Hg7Se6Te (R3m), at 0.5 GPa
functional: MACE-MPA-0+D3(BJ) (machine-learned potential)
volume: 30.2 Å³/atom

γ′-TiCo3
functional: PBEsol+SOC
density of states within about 0.2 eV of the Fermi level: 1.344 states/eV per atom
largest spin moment on one atom: 0.958 μB
largest orbital moment on one atom, in size: 0.051 μB